Compound & Space group & Functional & Formation energy from the elements [eV per atom] \\
\hline
Ti2GaP3 & #187 & DFT (LDA) & -0.74 \\
HfSn2S3Se3 & #8 & r2SCAN+rVV10 & -0.87 \\